Simulation summary

crystal & case & functional & remark & Mo 3d5/2 XPS peak position on a Fermi-referenced binding-energy scale calibrated with one measured line [eV] & Mo 3d5/2 binding energy shift relative to the substrate peak [eV] \\
\hline
clean Mo(110) & surface Mo atom (bonded to 10 Mo, and to N and C of the adsorbate; 0.1 Å above the adsorbate-free surface's top heavy atom) beside intact adsorbed 1,2,4-triazole, coverage 0.89 per nm² & PBEsol ΔSCF on r2SCAN+rVV10 geometries & its lab check passed, but had no case like this & 227.93 & 0.03 \\